Simulation summary

gaseous PCl2(OiPr), name: dichloro(isopropoxy)phosphine; binary-encounter-Bethe (BEB) theory on G0W0 levels//ωB97X-D3(BJ) (remark: not checked against measurements); electron energy at the peak of the ionisation cross section 73 eV
(101) surface of α-cristobalite SiO$_{2}$ with 4.9 Q³ silanols/nm², band of the symmetric Mo-Cl stretch of Cl bonded to Mo (one mode per cell) at the reacting site before the step O-MoCl4* + N2H4 → O-MoCl3(NHNH2)* + HCl (earlier: MoCl5 binds at O-H and loses Cl as HCl), 1.6 nm² supercell; PBEsol (remark: such values missed their lab check in r2SCAN+rVV10); harmonic frequency ω 403 cm⁻¹
h-boron nitride, (C$_\text{B}$–Si$_\text{B}$) defect complex, at the measured lattice, charge +1, spin 1/2, about C1 symmetry, nucleus: Si with 3 N at 1.68 to 1.74 Å, part of the defect and with the most spin; r²SCAN on HSE06 geometries; spin density integrated over the atom's Voronoi cell 0.570 electrons
the reaction Zr(CH3)2Cp2(g) + 2 SiH4(g) → ZrSi2(s) + 6 C2H4(g); rev-vdW-DF2 (remark: this method missed its lab check, putting depositions too far uphill); ΔE$_{rxn}$ (electronic) 0.80 eV; ΔG at 200 °C with each gas at 1 bar -1.13 eV; ΔG at 300 °C with each gas at 1 bar -1.61 eV; ΔG at 400 °C with each gas at 1 bar -2.07 eV
cubic aluminum (space group Fm$\bar{3}$m, #225), interstitial Br (Br$_\text{i}$) diffusion, P_Br$_{2}$ = 1 bar, hypothetical dilute solution with compound formation suppressed; r²SCAN + harmonic transition-state theory (remark: not checked against measurements; the small cell strains the interstitial, raising its energy; the small cell strains the saddle, raising its energy; the barrier differs much at the rougher settings that chose the path); base-10 logarithm of the permeability in atoms per meter per second at 100 °C -53.3; base-10 logarithm of the permeability in atoms per meter per second at 400 °C -21.5; base-10 logarithm of the permeability in atoms per meter per second at 800 °C -6.7
fluorinated monoclinic HfO$_{2}$($\bar{1}$11) surface (18.3 F/nm²), surface Hf atom (bonded to 5 F and 2 O, and to N of the adsorbate; 1.1 Å below the adsorbate-free surface's top heavy atom) beside intact adsorbed Zr(NMe2)4, adsorption density 0.76 nm⁻²; HSE06 ΔSCF on r²SCAN+rVV10 geometries (remark: its lab check passed, but had no case like this; the surface is metastable, as it has a lower form; its calibration, in a metal, may not carry over; a bond of the surface opens; less sure for a transition metal in a compound); BE(Hf 4f7/2) relative to E$_{vac}$ of the surface prior to adsorption (single-line experimental calibration) 25.26 eV
α-alumina, (Hf$_\text{Al}$–Zr$_\text{Al}$) defect complex, +1 charge state, S = 1/2, symmetry close to C3; HSE06; integrated spin density summed over all Al sites 0.02 electrons; integrated spin density summed over all Hf sites 0.25 electrons; integrated spin density summed over all O sites 0.29 electrons; integrated spin density summed over all Zr sites 0.44 electrons
hexagonal lanthanum oxide (space group P$\bar{3}$m1, #164), (Al$_\text{La}$–Hf$_\text{La}$) defect complex, charge -1, C1 symmetry, atom: the defect's Al, with 4 O, 1 Hf and 1 La as neighbours; r2SCAN; highest local vibrational mode (LVM) frequency with only this atom allowed to move 541 cm⁻¹; single-atom vibrational frequency along the axis of intermediate stiffness with all other atoms frozen 513 cm⁻¹; lowest vibrational wavenumber from the single-atom partial Hessian (all other atoms frozen) 432 cm⁻¹
aluminum nitride, (Be$_\text{Al}$–S$_\text{N}$) defect complex, charge +1, spin 1/2, about Cs symmetry, nucleus: Al with 4 N at 1.89 to 1.90 Å, 2.85 Å from the atom with the most spin; HSE06; e²qQ/h of ²⁷Al 1.30 MHz; quadrupolar asymmetry parameter η$_{Q}$ 0.11; spin density integrated over the atom's Voronoi cell -0.003 electrons; local s-channel spin population (PAW-sphere projection) 0.001 electrons; spin-up minus spin-down p occupation in the atom's PAW sphere -0.002 electrons; d contribution to the site's PAW-sphere spin magnetisation -0.001 electrons
Mo(211) surface carrying 4.1 adsorbed bromine atoms per nm², with no termination before adsorption, removal of one surface atom as Mo(g), surface unit cell of 0.97 nm²; rev-vdW-DF2//r²SCAN+rVV10 (remark: not checked against measurements; an upper bound; r2SCAN+rVV10's magnetism here may be an artefact); removal energy at the easiest site found, with any ligands taken from the surface 7.82 eV
Pca2_1 Hf$_{0.5}$Zr$_{0.5}$O$_{2}$(001) ferroelectric capacitor with RuAl(110) top and bottom electrodes in short circuit, 8 cation planes thick, ordered alloy, CsCl-type RuAl strained to fit the film, abrupt single-domain model, polarization counted from cubic fluorite, with 1/2 O added and 1/2 H added for each outermost cation at its top interface, polarized away from the top interface; r²SCAN+rVV10 (remark: the same calculation in HSE06 missed its lab check); electron Schottky barrier height with polarization pointing away from the interface 1.62 eV; electron Schottky barrier height with polarization pointing toward the interface 1.71 eV; p-type Schottky barrier with polarisation pointing away from the interface 3.00 eV; Φ$_{p}$ (P pointing toward the interface) 2.90 eV
clean Ru(0001) surface, C atom (bonded to 2 H, N and C; one of 2 alike) of intact adsorbed HNEt2, adsorption density 0.99 nm⁻²; r²SCAN on r²SCAN+rVV10 geometries; Bader atomic charge q(C) in the electronic ground state 0.31 e; Bader atomic charge q(C) in the core-hole final state, hole charge counted -0.77 e; adsorbate Bader electron gain in the core-hole state (overstates charge transfer) 0.42
C dangling bond (backed by three Si, a C adatom over a second-layer C) with added SH near the interface of SiO2 on the polar faces of 4H-SiC, 0.4 Å deep in amorphous SiO$_{2}$ measured from interface 1, SiO$_{2}$ on the (0001) Si face of 4H-SiC; HSE06 (remark: one site in one model; its depth differs with its charge); integrated spin density in charge state 0 0.00 μB
RP Ba$_{4}$Ti$_{3}$O$_{10}$, (001) film, -2% biaxial, Fmm2, axes from the ideal Ruddlesden-Popper cell, labelled a ≤ b; PBEsol on r²SCAN+rVV10 geometries (remark: not checked against measurements); mean Ba Born charge Z* parallel to a 2.77 e; average Born dynamical charge of Ba along b 2.77 e; mean Born effective charge Z*$_{cc}$ of Ba 2.82 e; mean Ti Born charge Z* parallel to a 7.11 e; average Born dynamical charge of Ti along b 7.11 e; mean Born effective charge Z*$_{cc}$ of Ti 5.84 e
tetragonal strontium titanate (space group I4/mcm, #140), Zn$_\text{Ti}$, charge -1, spin 1/2, about C1 symmetry, nucleus: Sr with 12 O at 2.51 to 2.97 Å, 2.51 Å from the atom with the most spin; PBEsol on HSE06 geometries (remark: this charge is never the stable one; some of the distortion may be the host's own); electric quadrupole coupling constant of strontium-87 -23.7 MHz; spin density integrated over the atom's Voronoi cell -0.002 electrons
oxygen vacancy (V_O) close to the interface between amorphous La$_{2}$O$_{3}$ and amorphous HfO$_{2}$, layer: amorphous HfO$_{2}$, distance from interface 2: 5.2 Å, bonded atoms: 3 Hf; HISS (remark: one site in one model; includes a wider rearrangement of the stack; not converged with the cell's size; a lower structure may be missing; the same calculation in HSE06 missed its lab check); Hubbard U of the defect level, U_eff, with q = +1 as the middle charge state -0.49 eV